rhombohedral Mn3Nb2Ge in R-3m, #166, neutral Ge vacancy, calculated in a cell of 24 atoms | GGA-PBEsol (remark: doubtful) | total spin moment m_s of the cell: 7.204 Bohr magnetons
monoclinic MoWS2Se2 in C2/m, #12, isolated sheet, 2 ML | HSE06+D3 | IP: 6.22 eV